Simulation summary

At the PET-OMAD-S (machine-learned potential) level, tetragonal GeC3 in P-4m2, tetragonal (remark: doubtful: the cell and its end members may not have kept one structure) shows a ΔE_mix vs. Fd-3m C and Fd-3m Ge of 798.4 meV per atom.